First-principles data

Within transition-state theory on rev-vdW-DF2//r²SCAN+rVV10 (no better than guessing on published processes), the initial uptake of HfCl4 after the inhibitor iodoethane (100 Pa; a full layer wherever it stays) on bare Ru(0001) versus amorphous HfO2 with 6.7 OH per nm² (precursor at 10 Pa) (remark: this method missed its lab check on sticking probabilities; first steps on ideal surfaces, not a film's selectivity; one patch of a glass that a learned potential made; the limits are for a further step that takes 1 s or no time; this approach missed its lab check on selectivity; uptake on HfO2 may be too high; uptake on Ru(0001) may be too high) is found to have a lower limit of log10 of the uptake-rate ratio Ru(0001)/HfO2 at 150 °C of -13.2, a lower limit of log10 of the uptake-rate ratio Ru(0001)/HfO2 at 250 °C of -14.0, a lower limit of log10 of the uptake-rate ratio Ru(0001)/HfO2 at 350 °C of -14.4, a log10(uptake rate on Ru(0001) / uptake rate on HfO2) at 150 °C, upper limit of -12.0, a log10(uptake rate on Ru(0001) / uptake rate on HfO2) at 250 °C, upper limit of -10.6 and a log10(uptake rate on Ru(0001) / uptake rate on HfO2) at 350 °C, upper limit of -9.6.